Computed values

crystal; symmetry; system; functional; remark; result; experimental value
Sr2ZnSb2; Cmc2_1, no. 36; -; r2SCAN+D3(BJ)-ATM; -; formation enthalpy -1.00 eV atom⁻¹; -
Ni3Fe; P4/mmm; -; BEEF-vdW; -; magnetic moment per atom 1.11 μB per atom; Ni3Fe (Cu3Au type, Pm-3m): saturation moment per atom 1.2 μB (0 K, ordered state)
Rb2K2Zn2SiGe; Amm2, no. 38; -; r2SCAN0; -; calculated energy gap 1.51 eV; -
MgAgZn2; I-4m2; (100) surface, 4.1 Å film; GGA-PBEsol; -; γ_surf 0.93 J m⁻²; -
Au; Fm-3m; Si substituting for Au, 1 in 27; HSE06 hybrid DFT; -; DOS within ~0.4 eV of E_F 0.271 states/eV per atom; -
β-cristobalite SiO2; I-42d, no. 122; iridium at the silicon position (Ir_Si), on 1 of 16 sublattice sites; HISS; doubtful; calculated maximum bandgap in the neighbourhood of the Fermi energy 3.779 eV; undoped SiO2 (amorphous, fused silica): band gap 9.0 eV (298 K)
Y2PtGa2; C2/m, no. 12; -; r2SCAN+D3(BJ); -; formation enthalpy -1.03 eV atom⁻¹; -
tetragonal perovskite BaTiO3; -; neutral vacant oxygen site (Va_O) (next to 2 Ti), pure-element reservoirs, 30-atom supercell; DFT-LDA; doubtful: it includes the strain energy of another functional's geometry; ΔE_f 6.13 eV; -
Sc5CuS8; F-43m, no. 216; neutral copper-on-sulfur antisite defect (Cu_S) (next to 4 Sc), pure-element reservoirs, 28-atom supercell; GGA-PBEsol; -; ΔE_f 5.05 eV; -
Ti3Ir4In; P4/mmm; neutral In vacancy, 32-atom cell; optB88-vdW; -; DOS within ~0.4 eV of E_F 0.630 states/eV per atom; -
Pd6Cu2Ge; P-62m; (10-10) surface, 18.8 Å film; vdW-DF3-opt2; doubtful: it includes the strain energy of another functional's geometry; γ_surf 1.66 J m⁻²; -
BiGaO3; Pmc21; -; GGA-PBEsol; -; "S-wave velocity of the polycrystalline material 2.489 km s⁻¹; θ_D^el 352.9 K"; -
Ba3LaAu4; P4/mmm; neutral Au-on-La antisite, 32-atom cell, from the pure elements; PBEsol+D3(BJ); doubtful: it includes the strain energy of another functional's geometry; ΔE_f 2.12 eV; -
HfZrCN; P3m1, no. 156; -; LAK; -; DOS within ~0.4 eV of E_F 0.234 states/eV per atom; -
Zn2Ga2Al3; C2/m, no. 12; -; r2SCAN meta-GGA; -; average volume per atom 15.9 Å³ per atom; -
Y3Co; Pnma, no. 62; (100)-oriented surface, 3.4 Å thin film; HSE06 hybrid DFT; doubtful: it includes the strain energy of another functional's geometry; γ_surf 1.05 J m⁻²; -
Ga3NP2; Imm2, no. 44; (010)-oriented surface, 10.9 Å thin film; GGA-PBEsol; -; VBM depth below vacuum 5.20 eV; -
FrNa2AsS4; I-42m, no. 121; -; GGA-PBEsol; -; lowest zone-centre optic mode frequency (negative when imaginary) 40.80 cm-1; -
W2MoS4Te2; Cm, no. 8; 2D form, layer count 1; DFT-LDA; doubtful; VBM depth below vacuum 5.02 eV; -
Hf2TiS4Se2; C2/m, no. 12; 2D form, N = 2 layers; rev-vdW-DF2; -; calculated direct band gap 0.254 eV; -
K2CuVS4; Fddd, no. 70; (100)-oriented surface, 4.0 Å thin film; r2SCAN meta-GGA; -; γ_surf 0.90 J m⁻²; -
CaYCu2Ge2; P-3m1, no. 164; neutral vacant copper site (Va_Cu), pure-element reservoirs, 24-atom supercell; r2SCAN meta-GGA; -; ΔE_f 0.97 eV; -
Mg2Ni3B; R-3m, no. 166; neutral boron-on-nickel antisite defect (B_Ni), 24-atom supercell; AM05; -; DOS within ~0.4 eV of E_F 0.416 states/eV per atom; -
SrGa4O7; C2/c, no. 15; zinc at the gallium position (Zn_Ga) (site 1 of 2), on 1 of 8 sublattice sites; GGA-PBEsol; -; substitution energy 3.21 eV; -
BaIn4Ge2; P4_2/mnm, no. 136; (001)-oriented surface, 4.5 Å thin film; HSE06 hybrid DFT; doubtful; calculated direct band gap 0.234 eV; -
VCo5; Cmmm, no. 65; (010)-oriented surface, 10.5 Å thin film; MACE-MPA-0 (machine-learned potential); -; γ_surf 2.65 J m⁻²; -
Zr2PtGe; P2_1/m, no. 11; (010)-oriented surface, 5.9 Å thin film; r2SCAN meta-GGA; -; "nearest-neighbor distance averaged over all atoms 2.664 Å; geometric slab thickness excluding atomic radii 4.209 Å; shortest interatomic distance d_min 2.647 Å"; -
Hf3ZrO8; C2/m; neutral Hf vacancy (site 2 of 2), 36-atom cell, from the pure elements; r2SCAN+rVV10; doubtful: it includes the strain energy of another functional's geometry; ΔE_f 18.70 eV; -
La3Pt2NiIn3; P-62m, no. 189; (10-10)-oriented surface, 19.7 Å thin film; GGA-PBEsol; -; work function Φ 2.89 eV; -
Fe2Co3Pt; P-3m1, no. 164; neutral iron-on-cobalt antisite defect (Fe_Co) (11-fold site), 36-atom supercell; GGA-PBEsol; -; "DOS within ~0.4 eV of E_F 0.977 states/eV per atom; spin polarization ratio near the Fermi energy -32.04 %; total magnetic moment per cell 64.19 Bohr magnetons; maximum atom-resolved spin moment 2.696 Bohr magnetons"; -
CoSeS; P213; (001) surface, 8.3 Å film; r2SCAN meta-GGA; -; DOS within ~0.2 eV of E_F 0.552 states/eV per atom; -
ScCrAs2; R-3m, no. 166; (11-20)-oriented surface, 5.6 Å thin film; DFT-LDA; -; work function Φ 4.30 eV; -